First-principles data

With DFT (r2SCAN), we obtain for TiWB (Cmcm, No. 63) an elastic constant (C44) of 112 GPa, an elastic constant (C55) of 148 GPa and an elastic constant (C66) of 120 GPa.
Calculations on Y5RuIn4 (P4/mmm, No. 123) with DFT (r2SCAN) yield a states at the Fermi level of 0.45 per eV per atom.